amorphous InGaO_x (In/Ga = 1/2), O atom (bonded to 2 Ga at 1.81 to 1.86 Å), defect-free, quenched sample 8 | HSE06 on r²SCAN geometries (remark: such values missed their lab check; a learned potential made the glass) | nuclear quadrupole coupling constant C_Q of ¹⁷O 4.57 MHz
gas-phase oxidative addition Ru(Me-amd)2(CO) + N2H4 → Ru(Me-amd)2(NH2)2(CO), Me-amd: N,N'-dimethylacetamidinate | ωB97M-V//ωB97X-D3(BJ) (remark: spin-contaminated) | Eckart tunneling coefficient of the highest-lying transition state at 100 °C 11 | Eckart tunneling coefficient of the highest-lying transition state at 200 °C 3.5 | Eckart tunneling coefficient of the highest-lying transition state at 300 °C 2.2 | Eckart tunneling coefficient of the highest-lying transition state at 400 °C 1.7
aluminium antimonide, aluminum-site platinum | DD-RSH-CAM | PL band width W(300 K) for electron capture by the 0 state 0.24 eV
sulfur solute at the Σ11[1-10](113) symmetrical tilt grain boundary in face-centered cubic gold, substituting on the most open Au site, one solute atom per 0.71 nm² | DFT (r2SCAN) (remark: this method missed its lab check) | solute binding energy relative to a substitutional site in bulk Au, negative if bound -0.14 eV
gaseous SbCl3(NHMe2), name: trichloro(dimethylamine)antimony | binary-encounter-Bethe (BEB) theory on G0W0 levels//ωB97X-D3(BJ) (remark: this method missed its lab check) | maximum total EI cross section 23.9 Å²
reaction of adsorbed HfBr4 with adsorbed H to form adsorbed HfBr3 and HBr on the Si-terminated (210) surface of HfSi (lattice constants b < c < a) | rev-vdW-DF2 (remark: this method puts whole depositions too far uphill) | reaction energy with each species adsorbed separately 1.42 eV
W deposition reaction WCl5(g) + 5/6 (CH3)3CNH2(g) → W(s) + 5/6 CH3CCH(g) + 5/6 HCN(g) + 5 HCl(g) | ωB97M(2) with measured sublimation enthalpies (remark: the same calculation in ωB97M-V missed its lab check) | enthalpy of reaction at 298 K 4.17 eV
reaction Ru(cymene)(tmm)* → Ru(cymene)* + tmm* on Ru(0001) precovered with 5.0 O per nm², 1.59 nm² cell, cymene: p-cymene, tmm: trimethylenemethane | RPBE//rev-vdW-DF2 (remark: the path may rise further; only an estimate, as no saddle converged; the reactant is unbound in this method, so this means little) | energy barrier for the surface reaction from the adsorbed initial state 0.67 eV
reaction Ni(tmeda)Cl2* → NiCl2* + tmeda* on Al-terminated Ni2Al3(10-11), tmeda: tetramethylethylenediamine | r²SCAN+rVV10//rev-vdW-DF2 (remark: the same calculation in rev-vdW-DF2 missed its lab check; may be bound too weakly, as this method favours another spin; it probably has a faster way to split; no saddle, and the path may rise further) | activation energy along the proposed path, from the adsorbed reactant 0.41 eV | E_max of the proposed path vs. gas-phase reactant -4.06 eV
α-tellurium(IV) oxide in #92, tellurium-site silver | DFT (r2SCAN) | r_min(Ag–O), charge state q = +1 2.12 Å | off-center displacement of Ag (charge state +1) 0.38 Å | r_min(Ag–O), charge state q = -1 2.03 Å | off-center displacement of Ag (charge state -1) 0.58 Å | r_min(Ag–O), charge state q = -2 2.11 Å | off-center displacement of Ag (charge state -2) 0.45 Å
calcium difluoride in #225, calcium-site zirconium | hybrid DFT (HSE06) | r_min(Zr–F), charge state q = -2 2.33 Å | off-center displacement of Zr (charge state -2) 0.31 Å
α-cristobalite SiO2(101) slab carrying 4.9 NH2 per nm² of surface, Cl atom (in Cl5Si2; bonded to Si; one of 5 alike) of the adsorbed product of the step N-H* + Si2Cl6 → N-Si(SiCl3)Cl2* + HCl (SiCl3 = trichlorosilyl), coverage 0.61 per nm² | r²SCAN ΔSCF on r²SCAN+rVV10 geometries (remark: not checked against measurements; one of several forms of this termination; the surface is metastable, as it has a lower form; the product may have lower forms) | Cl 2p3/2 binding energy shift relative to Cl bonded to Si in gas-phase Si2Cl6 -1.55 eV | initial-state contribution to the Cl 2p3/2 core-level shift relative to Cl bonded to Si in gas-phase Si2Cl6 -0.95 eV | core-hole screening part of the Cl 2p3/2 CLS relative to Cl bonded to Si in an isolated Si2Cl6 molecule -0.60 eV
wurtzite AlN with 16.7% Zn and 16.7% Ti on the cation sublattice, (0001) film at -2% biaxial strain, one quasi-random Al32Zn8Ti8N48 cell, uniform polarization reversal through the layered hexagonal structure | DFT (PBEsol) (remark: not checked against measurements) | switching barrier Eb 443.2 meV per formula unit | ΔE(reversed − initial), same dopant site occupancy -2.0 meV per formula unit | Ps = ΔP/2 along the c axis 138.3 μC cm⁻²
InGaZnO4 in P2/m, Al on Ga's site next to interstitial O, with its cations ordered, net spin 0 μB at charge +2 and 1 μB at charge +1 | hybrid DFT (HSE06) (remark: one vibration describes it poorly; such barriers missed their lab check, and real ones can be far lower) | classical thermal barrier for hole capture from the 1D configuration-coordinate model, starting charge state +1 1.18 eV
Y-doped antipolar orthorhombic Pbca ZrO2 with 12.5% Y on the cation sites and 3.12% charge-compensating O vacancies on the O sites, clamped to the polar phase's (001) plane at 0% biaxial strain, in its own lowest orientation, one quasi-random Zr28Y4O62 cell | DFT (LDA) (remark: not checked against measurements) | pseudocubic lattice parameter, shortest axis 5.050 Å | length of the middle pseudocubic axis 5.056 Å | longest pseudocubic lattice parameter 5.220 Å
the reaction MoOCl4* → MoCl4* + O* on Mo(110) precovered with 10.7 CO per nm², 1.12 nm² cell | harmonic transition-state theory on r²SCAN+rVV10//rev-vdW-DF2 (remark: the same calculation in rev-vdW-DF2 missed its lab check on clean surfaces' barriers; the layer rearranges into a higher form than its reference, and a lower one may exist; any barrier to entering the layer is left out; only an estimate, as no saddle converged) | log10 of the probability of reaction per impinging gas molecule at 300 °C, provided the layer does not block it -0.6